Simulation summary

Compound	Symmetry	System	Functional	Computed band gap [eV]
Ga7Cu2Sr3(100) slab	C2/m	13.7 Å thick film	r²SCAN+rVV10	0.00
Ru2WNbTa2(100) slab	Cmmm	4.4 Å thick film	HISS	0.00